At the HSE06 (partly with r2SCAN force constants) + T-matrix and Boltzmann transport level, F on O's site in rutile GeO2 (P42/mnm) (charge +1, no free-carrier scattering, 1e20 defects/cm³, averaged over directions) (remark: the same calculation in r2SCAN missed its lab check on dopants that give free carriers; the defect's scattering is probably a little low) shows a phonon thermal conductivity at 200 K of 80.8 W/m·K, a phonon thermal conductivity at 400 K of 34.1 W/m·K and a phonon thermal conductivity at 600 K of 21.8 W/m·K.
At the B3LYP-D4/C-PCM level, the first transition state in the aqueous cleavage of the B-O bond of [B(OH)3-OSiH3]⁻ (a cluster model of borosilicate glass) by HF2⁻ (3 further explicit waters, etchant at 1 mol/L, dissociative path; at this point: B-O breaks and H transfer) (remark: continuum solvation is poor at so high a charge) shows a r(B–O_leaving) of 1.837 Å and an imaginary frequency (absolute value) of 299 1/cm.
According to PBEsol on r2SCAN geometries, an extra Ga atom in organosilicate glass (SiCOH) with CH2 as a quarter of its bridges (charge +1, Fermi level at mid-gap, mean over cells' lowest sites) (remark: not checked against measurements; the glass is a bond-switching model) has an insertion energy relative to bulk Ga of 1.60 eV and an insertion energy relative to an isolated Ga atom of -1.46 eV.
According to ωB97M-V//ωB97X-D3(BJ), the gas-phase dissociation ZnEt(NH2) → Zn(NH2) + C2H5 (remark: not checked against measurements) has a ΔE_diss(0 K) of 3.00 eV.
According to r2SCAN, the L12 Al3Sc(111) / about 5 Å of melt-quenched TiN / L12 Al3Sc(111) junction (lowest-energy of 3 small models, layers bottom-up, close-packed directions parallel, leads aligned) (remark: a learned potential made the glass; the film has reacted with the leads) has an areal net Bader charge density of the lower Al3Sc slab of 3.2 e/nm², a TiN net Bader charge per unit interface area of -14.5 e/nm² and a net charge per unit area of the upper Al3Sc from Bader analysis of 11.3 e/nm².
According to RPBE-D3(0) on r2SCAN+rVV10 geometries, one nitrogen atom on suspended defect-free graphene (at the transition state for permeation) (remark: bonds of the sheet break open; the spin state depends on the k-mesh) has a net spin magnetisation of 0.84 μB.
At the r2SCAN level, Zn migration by the vacancy mechanism in Cu (Fm-3m) (path: the lowest for long-range travel, on Cu's site, paired with a vacancy of Cu) (remark: a rival form or path lies close; the same calculation in PBEsol missed its lab check) shows a lowest principal value of the migration dipole tensor, P_saddle − ⟨P_ground⟩ with the ground state averaged over its orientations (positive when it dilates the lattice) of -0.4 eV, an intermediate principal value of the saddle-point elastic dipole tensor relative to the orientation-averaged ground state (positive = expansive) of -0.1 eV and a highest principal value of the activation elastic dipole tensor (saddle point minus orientation-averaged ground state, positive for expansion) of 5.7 eV.
At the LC-ωPBE-D3(BJ)/SMD//B3LYP-D4 with no outer waters level, the equilibrium [PtCl2(H2O)2](aq) + Cl⁻(aq) ⇌ [PtCl3(H2O)]⁻(aq) + H2O (remark: the same calculation in ωB97M-V/SMD missed its lab check; the method's mean absolute error on like measurements is 8.8 log units) shows a lg K for complex formation at 25 °C of 11.4.